Computed values

## orthorhombic In<sub>2</sub>Ga<sub>2</sub>AlN<sub>5</sub> (C222<sub>1</sub>, No. 20), +0.5% uniaxial strain along [010]
TASK results
m<sub>e</sub>*: 0.17 mₑ

## trigonal MgZn<sub>3</sub>O<sub>4</sub> (P3m1, No. 156), -2.4% biaxial strain in the (11-20) plane
GGA-PBEsol results
m<sub>e</sub>*: 0.20 mₑ

## cubic cesium antimonide (Fm-3m, No. 225), -2% uniaxial strain along [110]
GGA-PBE results
m<sub>e</sub>*: 0.15 mₑ

## α-Si3N4 (P31c), -1% uniaxial strain along [0001]
PW91 results
m<sub>e</sub>*: 0.68 mₑ
lab value: Si3N4 (amorphous): electron mass 0.5 m_e (film, approximate value)

## monoclinic CdCrMnO<sub>4</sub> (C2/c, No. 15)
GGA-PBEsol results
m<sub>e</sub>*: 1.65 mₑ

## rhombohedral CdSnS<sub>2</sub> (R3m, No. 160), +1.5% uniaxial strain along [1-100]
LDA results
remark: doubtful
m<sub>e</sub>*: 0.34 mₑ

## trigonal In<sub>6</sub>Al<sub>2</sub>P<sub>7</sub>As (P3m1, No. 156), on the lattice of Ga6Al2P7As
GGA-PBEsol results
m<sub>e</sub>*: 0.35 mₑ

## trigonal MgZnSSe (P3m1, No. 156), -2% biaxial strain in the (0001) plane
GGA-PBE results
m<sub>e</sub>*: 0.20 mₑ

## monoclinic SnGe<sub>3</sub>Se<sub>4</sub> (Pm, No. 6), +2% uniaxial strain along [100]
r²SCAN results
remark: doubtful
m<sub>e</sub>*: 0.23 mₑ

## monoclinic YSc<sub>4</sub>GaN<sub>6</sub> (Cm, No. 8), -0.5% biaxial strain in the (100) plane
GGA-PBEsol results
m<sub>e</sub>*: 0.22 mₑ

## monoclinic CdHgCl<sub>4</sub> (C2/m, No. 12)
GGA-PBE results
m<sub>e</sub>*: 0.42 mₑ

## tetragonal YAlN<sub>2</sub> (P4/mmm, No. 123)
AM05 results
m<sub>e</sub>*: 0.08 mₑ

## rhombohedral Na<sub>2</sub>TaNbO<sub>6</sub> (R3, No. 146)
GGA-PBEsol results
m<sub>e</sub>*: 0.71 mₑ

## monoclinic Ga<sub>3</sub>PAs<sub>2</sub> (Cm, No. 8)
PBE+D3(BJ) results
m<sub>e</sub>*: 0.05 mₑ

## monoclinic Zr<sub>3</sub>Si<sub>3</sub>N<sub>8</sub> (C2, No. 5)
GGA-PBEsol results
m<sub>e</sub>*: 0.65 mₑ

## Hf2ZrSi3N8 (P1), +1% biaxial strain in the (010) plane
GGA-PBEsol results
remark: doubtful
m<sub>e</sub>*: 0.99 mₑ

## HfZrSe4, sheet, +3% biaxial strain in its plane
GGA-PBE results
remark: doubtful
m<sub>e</sub>*: 0.36 mₑ

## delafossite InCuO<sub>2</sub> (R-3m, No. 166), at 1.5 GPa
AM05 results
m<sub>e</sub>*: 0.45 mₑ

## rhombohedral GaAlO<sub>3</sub> (R32, No. 155), on the lattice of InAlO3
r²SCAN results
m<sub>e</sub>*: 0.27 mₑ

## Nowotny–Juza lithium zinc phosphide, +1% biaxial strain in the (001) plane
mBJ results
remark: doubtful: the result may have an error that comes from the set-up or the analysis
m<sub>e</sub>*: 0.35 mₑ

## h-boron nitride (P6<sub>3</sub>/mmc, No. 194), -1% biaxial strain in the (0001) plane
rev-vdW-DF2 results
m<sub>e</sub>*: 0.52 mₑ

## PtP2SnSe6 (C2), +0.5% uniaxial strain along [001]
GGA-PBE results
m<sub>e</sub>*: 0.54 mₑ

## rhombohedral Zn<sub>2</sub>SnHfO<sub>6</sub> (R3, No. 146)
GGA-PBE results
m<sub>e</sub>*: 0.28 mₑ

## ScSbSeTe2 (P21/m), -1.5% biaxial strain in the (001) plane
GGA-PBEsol results
m<sub>e</sub>*: 0.72 mₑ

## tetragonal LaYGa<sub>2</sub>O<sub>6</sub> (P4/mmm, No. 123), at 6 GPa
GGA-PBEsol results
m<sub>e</sub>*: 0.51 mₑ

## GaAl3O6 (R3)
r²SCAN results
m<sub>e</sub>*: 0.39 mₑ

## cubic MgO (magnesium oxide) (Fm-3m, No. 225)
r²SCAN results
m<sub>e</sub>*: 0.35 mₑ

## trigonal Ca<sub>2</sub>Bi<sub>2</sub>Se<sub>5</sub> (P-3m1, No. 164), on the lattice of Pb2Bi2Se5
r2SCAN+rVV10 results
m<sub>e</sub>*: 0.25 mₑ

## tetragonal SrBaTi<sub>2</sub>O<sub>6</sub> (P4/mmm, No. 123), +1% biaxial strain in the (001) plane
GGA-PBEsol results
m<sub>e</sub>*: 0.57 mₑ

## monoclinic LiNbO<sub>2</sub>S (Cc, No. 9)
GGA-PBEsol results
m<sub>e</sub>*: 0.60 mₑ

## YInSe<sub>2</sub>Cl<sub>2</sub>, atomically thin sheet, on the lattice of YInTe2Cl2
GGA-PBE results
m<sub>e</sub>*: 0.51 mₑ

## orthorhombic CsRbPdBr<sub>5</sub>Cl (Imm2, No. 44)
GGA-PBEsol results
remark: doubtful
m<sub>e</sub>*: 0.50 mₑ